First-principles data

Within ωB97M-V//ωB97X-D3(BJ), gaseous ZrCp2Cl2 (name: dichlorobis(cyclopentadienyl)zirconium) is found to have a Zr 4d share of the extra electron's orbital in the relaxed anion of 64 %, a C 2p share of the extra electron's orbital in the relaxed anion of 17 %, a Cl 3p share of the extra electron's orbital in the relaxed anion of 11 %, a share of the extra electron's orbital in the relaxed anion that lies outside the free atoms' occupied shells of 6 % and a root-mean-square radius of the extra electron's orbital in the relaxed anion of 1.9 Å.
Within ωB97M-V//ωB97X-D3(BJ), gaseous ZrCl2(NH2)2 (name: diamidodichlorozirconium) is found to have a Zr 4d share of the extra electron's orbital in the relaxed anion of 74 %, a Zr 5s share of the extra electron's orbital in the relaxed anion of 9 %, a H 1s share of the extra electron's orbital in the relaxed anion of 5 %, a Cl 3p share of the extra electron's orbital in the relaxed anion of 5 %, a share of the extra electron's orbital in the relaxed anion that lies outside the free atoms' occupied shells of 7 % and a root-mean-square radius of the extra electron's orbital in the relaxed anion of 1.7 Å.
Within ωB97M-V//ωB97X-D3(BJ), gaseous ZrO (name: zirconium monoxide) is found to have a Zr 4d share of the extra electron's orbital in the relaxed anion of 98 % and a root-mean-square radius of the extra electron's orbital in the relaxed anion of 1.4 Å.
Within ωB97M-V//ωB97X-D3(BJ), gaseous ZrCl4(PH3) (name: tetrachloro(phosphine)zirconium) is found to have a Zr 4d share of the extra electron's orbital in the relaxed anion of 69 %, a Cl 3p share of the extra electron's orbital in the relaxed anion of 16 %, a share of the extra electron's orbital in the relaxed anion that lies outside the free atoms' occupied shells of 10 % and a root-mean-square radius of the extra electron's orbital in the relaxed anion of 1.8 Å.
Within ωB97M-V//ωB97X-D3(BJ), gaseous ZrCl2Br (name: bromodichlorozirconium) (remark: a ground state's spin is unsure; spin-contaminated) is found to have a Zr 4d share of the extra electron's orbital in the relaxed anion of 67 %, a Zr 5s share of the extra electron's orbital in the relaxed anion of 29 % and a root-mean-square radius of the extra electron's orbital in the relaxed anion of 1.8 Å.